DFT results

We ran r2SCAN on Pd3Pt4Zn2 (C2/m) and found that its E_f is -0.3 eV per atom.

We ran r2SCAN on SrLaC4 (C2/m) and found that its E_f is -0.2 eV per atom.

When Sc3HfCu4 (R-3m) is calculated with r2SCAN, the E_f is -0.2 eV per atom.

When NaCr3V2Se8 (C2/m) is calculated with r2SCAN, the E_f is -1.0 eV per atom.

We ran r2SCAN+rVV10 on NaZnSbS3 (P2_1/m) and found that its E_f is -0.8 eV per atom.

We ran r2SCAN+rVV10 on Tl2MnNp2Se6 (C2/m) and found that its E_f is -1.1 eV per atom.

When C10H12Br8MnN6 (P-1) is calculated with r2SCAN+rVV10, the E_f is -0.2 eV per atom.

When UCr2Si2 (I4/mmm) is calculated with r2SCAN, the E_f is -0.4 eV per atom.

When K2Cu2(SO4)3 (P212121) is calculated with r2SCAN+U, the E_f is -1.6 eV per atom.

We ran r2SCAN on CeSbN (P4/nmm) and found that its E_f is -1.3 eV per atom.

We ran r2SCAN on Ti3NbMn2 (P4/mmm) and found that its E_f is 0.0 eV per atom.

When YTi2Sn (Cmcm) is calculated with r2SCAN, the E_f is -0.5 eV per atom.

When LiV3O6(TeO3)2 (P-1) is calculated with r2SCAN, the E_f is -2.0 eV per atom.

When Ba3Gd2MoO9 (C2/c) is calculated with r2SCAN, the E_f is -3.1 eV per atom.

We ran r2SCAN on Pt8Al2Sb (C2/m) and found that its E_f is -0.5 eV per atom.

We ran r2SCAN on Sr2Rh3PtGa4 (P-4m2) and found that its E_f is -0.8 eV per atom.

We ran r2SCAN on Na6Sr3P4S16 (R3m) and found that its E_f is -1.2 eV per atom.

When C12H10MnN2O6 (C2/c) is calculated with r2SCAN+rVV10, the E_f is -0.5 eV per atom.

We ran r2SCAN on CaAu2Zn2In (P-3m1) and found that its E_f is -0.5 eV per atom.

We ran r2SCAN on CaAu6Si2 (P4/mmm) and found that its E_f is -0.3 eV per atom.

We ran r2SCAN on CuAu (C2/m) and found that its E_f is 0.0 eV per atom. In experiments on CuAu (CuAu I, P4/mmm), the formation enthalpy is -0.0929 eV/atom (298 K).

When YScBr3 (C2/m) is calculated with r2SCAN+rVV10, the E_f is -1.7 eV per atom.

We ran r2SCAN on BaAgIn (C2/m) and found that its E_f is -0.4 eV per atom.

We ran r2SCAN+rVV10 on Pd2Se3 (Pmmn) and found that its E_f is -0.3 eV per atom.

We ran r2SCAN on La(SeO3)2 (P2_1/c) and found that its E_f is -1.6 eV per atom.

When MgTiAu2 (Pmmm) is calculated with r2SCAN, the E_f is -0.5 eV per atom.

When NaCO2Br (C2/m) is calculated with r2SCAN, the E_f is -1.5 eV per atom.

We ran r2SCAN on ScPt2Zn (I4/mmm) and found that its E_f is -1.0 eV per atom.

When Ba4Fe4O11 (P1) is calculated with r2SCAN+U, the E_f is -2.3 eV per atom.

We ran r2SCAN on Hf2PdSb3 (P-4m2) and found that its E_f is -0.5 eV per atom.

When CaAu6Zn (P4/mmm) is calculated with r2SCAN, the E_f is -0.3 eV per atom.

When CaZn3Ga (I4mm) is calculated with r2SCAN, the E_f is -0.3 eV per atom.